Simulation summary

| compound | space group | theory | result |
|---|---|---|---|
| GdDyCu2O4 | #164 | r2SCAN | in-plane electron effective mass m*_ab 0.86 mₑ; m_e* along c 1.1 mₑ |
| orthorhombic ReO2 | - | r2SCAN | m_e*[010] 0.85 mₑ; m_e* along c 1.5 mₑ; effective electron mass in the a direction 2.4 mₑ |
| KNaLaNbO5 | #129 | r2SCAN | in-plane electron effective mass m*_ab 0.87 mₑ; m_e* along c 1.3 mₑ |
| ordered Rb0.5K0.5ReO4 | #12 | r2SCAN | electron effective mass at 9° from the c axis 4.0 mₑ; CB effective mass m_e* at 9° from the a* direction 6.2 mₑ; m_e*[010] 9.8 mₑ |
| CuScGeSe3 | Cmcm | r2SCAN | m_e*[010] 0.27 mₑ; effective electron mass in the a direction 0.44 mₑ; m_e* along c 0.95 mₑ |
| CaBeF4 | #141 | r2SCAN | in-plane electron effective mass m*_ab 0.59 mₑ; m_e* along c 0.64 mₑ |
| BaGeTeO6 | #163 | r2SCAN | in-plane electron effective mass m*_ab 0.45 mₑ; m_e* along c 0.71 mₑ |
| CaTiSi2O7 | #5 | r2SCAN | electron effective mass at 23° from the c axis 12 mₑ; m_e*[010] 26 mₑ; effective electron mass at 4° to the [101] direction 27 mₑ |
| C16H13BrO | #2 | r2SCAN+rVV10 | electron effective mass m* along a direction tilted 20° from the reciprocal axis b* 4.3 mₑ; electron effective mass in a direction tilted 19 degrees from the a axis 16 mₑ |
| MgNiO2 | #123 | r2SCAN+U | in-plane electron effective mass m*_ab 1.2 mₑ; m_e* along c 1.4 mₑ |
| C12H16O3 | P-1 | r2SCAN+rVV10 | CB effective mass m_e* at 18° from the a* direction 8.6 mₑ; electron effective mass m* along a direction tilted 15° from the reciprocal axis b* 13 mₑ; electron effective mass at 11° from the c axis 25 mₑ |
| C14H18BrNO3S | #2 | r2SCAN+rVV10 | effective electron mass at 16° to the [110] direction 6.1 mₑ; effective electron mass at 5° to the [1−10] direction 8.7 mₑ |
| Ba2LaNpS6 | P21/c | r2SCAN+rVV10 | electron effective mass at 2° from the c axis 31 mₑ; m_e*[010] 37 mₑ |
| Tl3(B12H12)Cl | #166 | r2SCAN | in-plane electron effective mass m*_ab 0.94 mₑ; m_e* along c 0.97 mₑ |
| K2LaNb5O15 | #127 | r2SCAN | in-plane electron effective mass m*_ab 2.9 mₑ; m_e* along c 0.47 mₑ |
| K2TlMoF6 | #14 | r2SCAN+U | electron mass 17° off the ab-plane normal 0.96 mₑ; m_e*[010] 1.1 mₑ; electron effective mass in a direction tilted 17 degrees from the a axis 1.2 mₑ |